- Ir1 Ni1 Sr1 [#74]: HSE elastic Debye temperature θ_D 277.4 K
- Al6 Ni5 Ru1 [#65]: GGA-PBEsol elastic Debye temperature θ_D 449.0 K
- B4 Rh2 Ta1 [#71]: GGA-PBEsol elastic Debye temperature θ_D 623.4 K
- Ga1 Ge1 Sc1 [#63]: r²SCAN elastic Debye temperature θ_D 339.9 K
- Cr1 Fe2 Ru1 [#99]: PET-OMat-S (machine-learned potential) (remark: not the ground state) elastic Debye temperature θ_D 425.5 K
- Cr1 Ga1 [#129]: r²SCAN elastic Debye temperature θ_D 475.2 K
- As1 Au3 H3 La3 Sb2 [#146]: r²SCAN elastic Debye temperature θ_D 262.6 K
- Ir1 Pd1 Sr1 [#74], same cell size and shape as SrIrNi: r²SCAN elastic Debye temperature θ_D 304.8 K
- Hf3 In3 Ti2 [#71]: r²SCAN elastic Debye temperature θ_D 277.7 K
- ordered SrSe0.25Te0.75 [#65], same cell size and shape as Ca4SeTe3: GGA-PBEsol elastic Debye temperature θ_D 249.5 K
- Ni4 Si4 Y3 [#71]: GGA-PBEsol elastic Debye temperature θ_D 502.7 K
- Pt1 Si2 [#58], same cell size and shape as PtGe2: HSE elastic Debye temperature θ_D 366.5 K